Calculated properties

[DFT (r2SCAN)] a-Sc₀.₇Sr₀.₃O₁.₃₅/GaN interface (remark: a learned potential made the glass): density of the dielectric = 3.849 g/cm^3, optical dielectric constant of the insulator = 3.696
[DFT (r2SCAN)] cubic Ir₃In₇ in Im-3m: Vzz(Ir) = -13.8 ×10²¹ V/m², iridium electric field gradient (EFG) asymmetry parameter = 0.00, absolute value of the nuclear quadrupole coupling constant of iridium = 273 MHz, highest zero-field quadrupole resonance frequency of the Ir nuclei = 136 MHz